At the r2SCAN on HSE06 geometries level, F on O's site next to interstitial H in theta-Al2O3 in C2/m (charge +1, spin 1/2, on the O site with 3 Al at a mean 1.83 Å, about C1 symmetry, nucleus: O with 3 Al at 1.77 to 1.87 Å, 2.28 Å from the atom with the most spin) (remark: this charge is never the stable one; in a test radical the isotropic part was over 25% off the all-electron value) shows an a_iso(¹⁷O) of -36.6 MHz and a ¹⁷O dipolar hyperfine coupling T (A∥ = a_iso + 2T) of -6.51 MHz.
According to PBEsol on HSE06 geometries, Mn at the Hf position (MnHf) in hafnon (HfSiO4) (charge 0, spin 3/2, about C2v symmetry, nucleus: O with 1 Si at 1.64 Å, 1 Mn at 1.91 Å and 1 Hf at 2.19 Å, 1.91 Å from the atom with the most spin, mean of 2 alike) has an a_iso(¹⁷O) of -0.02 MHz, a ¹⁷O dipolar hyperfine coupling T (A∥ = a_iso + 2T) of 3.17 MHz, a ¹⁷O quadrupolar coupling constant C_Q of 5.04 MHz and a local spin population from Voronoi analysis of -0.010 electrons.
According to r2SCAN on HSE06 geometries, K on Ga's site in β-Ga2O3 in C2/m (charge -1, spin 1/2, on the Ga site with 6 O at a mean 2.00 Å, about C1 symmetry, nucleus: O with 3 Ga at 1.85 to 1.97 Å, 2.5 Å from the atom with the most spin) (remark: this charge is never the stable one; in a test radical the isotropic part was over 25% off the all-electron value) has an a_iso(¹⁷O) of -40.2 MHz and a ¹⁷O dipolar hyperfine coupling T (A∥ = a_iso + 2T) of -26.4 MHz.
According to DFT-HSE06, the C-Mg pair (CO–MgHf) in monoclinic HfO2 in P21/c (charge -1, spin 1/2, on the O site with 3 Hf at a mean 2.08 Å, about C1 symmetry, nucleus: O with 1 C at 1.39 Å, 1 Mg at 2.12 Å and 2 Hf at 2.22 to 2.72 Å, 1.39 Å from the atom with the most spin) (remark: this charge is never the stable one) has an a_iso(¹⁷O) of -14.6 MHz, a ¹⁷O dipolar hyperfine coupling T (A∥ = a_iso + 2T) of -18.2 MHz, a ¹⁷O quadrupolar coupling constant C_Q of -8.39 MHz, an asymmetry parameter η of 0.61, a local spin population from Voronoi analysis of 0.110 electrons and an integrated s spin density inside the atomic PAW sphere of 0.002 electrons.
At the DFT-HSE06 level, the Nb-Sc pair (NbZr–ScZr) in monoclinic ZrO2 in P21/c (charge +1, spin 1/2, about C1 symmetry, nucleus: O with 3 Zr at 2.04 to 2.18 Å, 2.87 Å from the atom with the most spin) (remark: a lower, rearranged state exists) shows an a_iso(¹⁷O) of -5.03 MHz, a ¹⁷O dipolar hyperfine coupling T (A∥ = a_iso + 2T) of -5.70 MHz, a ¹⁷O quadrupolar coupling constant C_Q of -0.98 MHz, an asymmetry parameter η of 0.56, a local spin population from Voronoi analysis of 0.032 electrons and an integrated s spin density inside the atomic PAW sphere of 0.001 electrons.
At the r2SCAN on HSE06 geometries level, the Sn-Na pair (Sn_Si–Na_i) in quartz (SiO2) in P3221 (charge 0, spin 1/2, about C1 symmetry, nucleus: O with 2 Si at 1.61 to 1.62 Å, 3.46 Å from the atom with the most spin) (remark: in a test radical the isotropic part was over 25% off the all-electron value) shows an a_iso(¹⁷O) of -16.7 MHz and a ¹⁷O dipolar hyperfine coupling T (A∥ = a_iso + 2T) of -2.00 MHz.
At the DFT-HSE06 level, the Ag-N pair (AgZn–NO) in wurtzite ZnO in P63mc (charge +2, spin 1, about Cs symmetry, nucleus: O with 1 N at 1.26 Å and 2 Zn at 2.11 Å, 1.26 Å from the atom with the most spin) shows an a_iso(¹⁷O) of -24.1 MHz, a ¹⁷O dipolar hyperfine coupling T (A∥ = a_iso + 2T) of 22.7 MHz, a ¹⁷O quadrupolar coupling constant C_Q of -7.91 MHz, an asymmetry parameter η of 0.29, a local spin population from Voronoi analysis of 0.483 electrons and an integrated s spin density inside the atomic PAW sphere of 0.008 electrons.
At the DFT-HSE06 level, B on Mg's site next to Ti on Mg's site in MgO in Fm-3m (charge +2, spin 1/2, about C1 symmetry, nucleus: O with 1 Ti at 2.01 Å and 4 Mg at 2.02 to 2.11 Å, 2.01 Å from the atom with the most spin) shows an a_iso(¹⁷O) of 2.29 MHz, a ¹⁷O dipolar hyperfine coupling T (A∥ = a_iso + 2T) of -3.38 MHz, a ¹⁷O quadrupolar coupling constant C_Q of -1.02 MHz, an asymmetry parameter η of 0.88, a local spin population from Voronoi analysis of 0.019 electrons and a l = 1 component of the spin population in the atom's PAW sphere of 0.004 electrons.